DFT results

formula; space group; method; r²SCAN energy gap with spin-orbit interaction [eV]
C14H18Cl2N2Pd; P-1; r2SCAN + SOC; 2.72